At the HSE06-D3(BJ)//r2SCAN+rVV10 with a ωB97M-V cluster correction level, the etch step (*Si)SiI3 + I(g) → *Si• + SiI4(g) (I• breaking the last Si-Si back bond; once the site has reacted with 2 HI) on Si(111), with one H on each top Si atom (1.15 nm² cell) (remark: r2SCAN+rVV10 missed its lab check on barriers; its electronic state is in doubt; other bonds change too; semilocal DFT tends to lower or remove radicals' barriers; the path was followed in a higher electronic state) shows an activation energy from the adsorbed state of 1.46 eV and an energy barrier of the back reaction from the adsorbed products of 2.77 eV. At the rev-vdW-DF2 level, the band of the torsion of CH3 bonded to three Ru (mixed with the rock of CH3 bonded to three Ru; one mode per cell) at the reacting site after the step InMe3 → InMe2* + Me* on adsorbate-free Ru(0001) (cell covering 1.0 square nanometres) (remark: not checked against measurements; the product may have lower forms) shows an I$_{IR}$ per cell (E ⊥ surface) of 0.0 km/mol. At the RPBE on r2SCAN+rVV10 geometries level, a shorted capacitor of polar (Pca21) Hf0.5Zr0.5O2 (111) between Pt(111) electrodes (6 cation planes thick, ordered alloy, fcc Pt strained to fit the film, abrupt single-domain model, polarization counted from cubic fluorite, with 1/2 O removed and 1/2 N added for each outermost cation at its top interface) (remark: not checked against measurements; an electrode reconstructed) shows a difference in average electron barrier height of the two interfaces (polarization up minus down) of 0.09 eV. At the r²SCAN level, an As vacancy in the interfacial region of pseudomorphic In$_{0.5}$Ga$_{0.5}$As on InP(001) (at a depth of 0.8 Å in the In$_{0.5}$Ga$_{0.5}$As from interface 1, with 1 Ga + 3 In as nearest neighbors) (remark: one site in one model; one charge is only metastable; not converged with the cell's size; the same calculation in HSE06 missed its lab check) shows a thermodynamic charge-state transition energy (-1/-2) from the valence band top of In$_{0.5}$Ga$_{0.5}$As of 0.83 eV and a thermodynamic charge-state transition energy (-2/-3) from the valence band top of In$_{0.5}$Ga$_{0.5}$As of 0.96 eV. According to HSE06, the point defect W$_{\mathrm{Ba}}$ in rhombohedral barium titanate (remark: spin-orbit coupling matters here, and is left out; less sure for a partly filled d or f shell; a charge may not be stable; the host's gap is unsure) has an ε(4+/3+) − E$_v$ of 2.98 eV, an E$_c$ − ε(4+/3+) of 1.18 eV, an ε(3+/2+) − E$_v$ of 3.17 eV and an E$_c$ − ε(3+/2+) of 0.99 eV. According to transition-state theory on ωB97M-V//r2SCAN+rVV10, the etch step (*GeH)(*Si)2Si(OH) + HCl(g) → (*GeH)(*Si)SiCl(OH) + *SiH (HCl breaking the Si-Si back bond) on Si$_{0.5}$Ge$_{0.5}$(100), OH-terminated Si and H-terminated Ge in each dimer, on alternate sides of the row (before the step the site Si has bonds of 1.66 (to O), 2.35 and 2.37 (to Si) and 2.47 Å (to Ge), 1.22 nm² slab cell) (remark: r2SCAN+rVV10 missed its lab check on barriers; a lower path may exist; one random arrangement of the alloy) has a log10(rate/s⁻¹) per free site, from the gas at 1 Torr and 25 °C of -17.9, a log10(rate/s⁻¹) per free site, from the gas at 1 Torr and 250 °C of -9.0, a log10(rate/s⁻¹) per free site, from the gas at 1 Torr and 600 °C of -4.2, a base-10 logarithm of the forward rate constant in s⁻¹ at 25 °C, with the adsorbed state as the initial state of -14.5, a base-10 logarithm of the forward rate constant in s⁻¹ at 250 °C, with the adsorbed state as the initial state of -2.9 and a base-10 logarithm of the forward rate constant in s⁻¹ at 600 °C, with the adsorbed state as the initial state of 3.3. According to r²SCAN, an O atom (bonded to 2 In and 2 Ga at 1.84 to 2.29 Å) in amorphous In-Ga-Zn oxide (In:Ga:Zn = 2:3:1) (defect-free, quenched sample 6) (remark: such values missed their lab check; a learned potential made the glass) has a ¹⁷O quadrupolar coupling constant C_Q of 3.87 MHz and a η (EFG) of 0.86. According to ωB97M-V with measured sublimation enthalpies, the reaction Ni(acac)2(g) + 2 BH3(g) → Ni(s) + 2 BH2OC(CH3)(CHC(CH3)(O))(g) + H2(g) (acac: acetylacetonate) (remark: this method missed its lab check) has a ΔH(298 K) of reaction of -4.08 eV.